DFT results

Nb2MoWS6Se2 in P1, -3% biaxial strain in the (001) plane
functional: DFT (LDA)
remark: doubtful: the cells may differ in a second way, such as a distortion that only some of them made, so their differences needn't come from the stated change
density of states within about 0.4 eV of the Fermi level: 0.503 states/eV per atom

PbBi₃O₇ in C222₁, orthorhombic
functional: optB88-vdW
remark: doubtful: the average over energy may be far from the value at the Fermi level itself, and can even change the other way
density of states within about 0.4 eV of the Fermi level: 0.308 states/eV per atom